1. third transition state in the aqueous cleavage of the Hf-O bond of Hf(OH)3-OY(OH)2(H2O) (a cluster model of doped or mixed HfO2) by HF with H3O⁺, 3 further explicit waters, etchant at 1 mol/L, its parts already together, a path on which the metal first binds the new group; at this point: Hf-O breaks: B3LYP-D4/C-PCM modulus of the imaginary frequency ωi 32 1/cm
2. first transition state in the aqueous cleavage of the Ta-O bond of TaO(OH)2-OTaO(OH)2 (a cluster model of Ta2O5) by HO2⁻ (keeping its O-O bond), 3 further explicit waters, etchant at 1 mol/L, a path on which the metal first binds the new group; at this point: Ta-O forms: B3LYP-D4/C-PCM modulus of the imaginary frequency ωi 42 1/cm
3. the transition state of the gas-phase protolysis RhF6 + CH3CH(CH3)OH → Rh(CH3CH(CH3)O)F5 + HF, doublet path: ωB97X-D3(BJ) (remark: spin-contaminated) modulus of the imaginary frequency ω‡ 162 1/cm, Hirshfeld charge of the first reactant fragment -0.45 e, summed atomic spin populations Σρ_spin of the reactant 1 fragment -0.05
4. gas-phase protonolysis TS for WCl₆ + CH₃CH₂OH → W(CH₃CH₂O)Cl₅ + HCl, singlet path: ωB97X-V modulus of the imaginary frequency ω‡ 751 1/cm, Hirshfeld charge of the first reactant fragment -0.11 e
5. gas-phase transition state of Ir(CH₂CHCH₂)(CO)₂ + N₂O -> IrO(CH₂CHCH₂)(CO)₂ + N₂ (O transfer), singlet path, step 1 of 2: ωB97X-D3(BJ) modulus of the imaginary frequency ω‡ 716 1/cm, Ir–N bond length (additional bond between the reactants) 3.87 Å, Mayer bond order (MBO) of the additional Ir–N bond linking the reactants 0.13, Hirshfeld charge of the first reactant fragment 0.21 e
6. the transition state of the gas-phase oxidative addition IrCl3 + N2H4 → Ir(NH2)2Cl3, singlet path, step 2 of 2: ωB97X-D3(BJ) modulus of the imaginary frequency ω‡ 60 1/cm, Hirshfeld charge of the first reactant fragment -0.46 e
7. the transition state of the gas-phase protolysis Ru(CH2CHCH2)2(cod) + CH3OH → Ru(CH2CHCH2)(CH3O)(cod) + CH3CHCH2, singlet path; cod: 1,5-cyclooctadiene: ωB97X-D3(BJ) modulus of the imaginary frequency ω‡ 1133 1/cm, Hirshfeld charge of the first reactant fragment 0.08 e
8. transition structure for gas-phase silyl-group transfer between VCl₄ and SiH₄ to form V(SiH₃)Cl₃ and HCl, doublet path: ωB97X-D3(BJ) modulus of the imaginary frequency ω‡ 629 1/cm, V–H bond length (additional bond between the reactants) 1.88 Å, Mayer bond order (MBO) of the additional V–H bond linking the reactants 0.20, Cl–Si bond length (additional bond between the reactants) 2.78 Å, Mayer bond order (MBO) of the additional Cl–Si bond linking the reactants 0.17, Hirshfeld charge of the first reactant fragment -0.14 e
9. the transition state of the gas-phase protolysis YCp3 + HI → YCp2I + CpH, singlet path: ωB97X-D3(BJ) modulus of the imaginary frequency ω‡ 294 1/cm, Hirshfeld charge of the first reactant fragment -0.05 e
10. transition state of the gas-phase ligand exchange Ru(CH3)Cp(CO)2 + AlCl3 → Ru(CH3)Cl(CO)2 + AlCpCl2, singlet path, step 1 of 2: ωB97X-D3(BJ) modulus of the imaginary frequency ω‡ 125 1/cm, Hirshfeld charge of the first reactant fragment 0.29 e
11. transition state of the gas-phase protolysis Ir(acac)3 + CH3OH → Ir(CH3O)(acac)2 + Hacac, singlet path; Hacac: acetylacetone (enol), acac: acetylacetonate: ωB97X-D3(BJ) modulus of the imaginary frequency ω‡ 138 1/cm, Hirshfeld charge of the first reactant fragment 0.17 e
12. transition state of the gas-phase ligand exchange Ti(N(CH3)2)4 + SiH2I2 → Ti(N(CH3)2)3I + SiH2IN(CH3)2, singlet path: ωB97X-D3(BJ) modulus of the imaginary frequency ω‡ 59 1/cm, Hirshfeld charge of the first reactant fragment 0.20 e